Calculated properties

At the optB88-vdW//r²SCAN+rVV10 level, the reaction [C7H5O2]* + Ru(tmm)(CO)3 → [C7H5O2]Ru(tmm)(CO)2* + CO (Ru(tmm)(CO)3 = tricarbonyl(trimethylenemethane)ruthenium) at a full inhibitor layer of benzoic acid (bound by PhCOOH + OH* → C7H5O2* + H2O; 3.4 per nm²), less one molecule per cell, on a-SiO2 (4.1 OH/nm²) (in-plane cell area 1.45 nm²) (remark: not checked against measurements; one patch of a glass that a learned potential made; the slab has a lower form) shows a reaction energy (from the separated reactants to the adsorbed products) of 0.22 eV and a reaction energy (from the separated reactants to the separated products) of 0.40 eV.